near-interface Si dangling bond with three Si back-bonds at SiO<sub>2</sub>/Si(001) in model 3, 0.8 Å into the Si from interface 2, total charge 0, reaction: Si• + HF → Si-F + H by r2SCAN (remark: one path at one site in one model; the released atom ends up bonded, not free; not checked against measurements) => barrier for the forward reaction 1.04 eV
an O dangling bond (backed by one Si) near the interface of SiO2 on Si0.75Ge0.25(110) strained to Si, 5.7 Å into the amorphous SiO2 from interface 1, total charge 0, reaction: O-H + H′2 → O-H′ + HH′ by RPBE (remark: one path at one site in one model; the same calculation in HSE06 missed its lab check) => barrier for the forward reaction 2.66 eV, activation energy of the reverse reaction 2.66 eV, E<sub>FS</sub> − E<sub>IS</sub> 0.00 eV
O vacancy in the vicinity of the a-SiO<sub>2</sub>/a-HfO<sub>2</sub> interface (model no. 2), 5.3 Å into the amorphous SiO2 from interface 1, total charge 0, reaction: Si-Si + a free H atom → Si• + H-Si, or a bridge of H by r2SCAN+rVV10 (remark: one path at one site in one model; not checked against measurements) => barrier for the forward reaction 0.08 eV, activation energy of the reverse reaction 1.83 eV, E<sub>FS</sub> − E<sub>IS</sub> -1.74 eV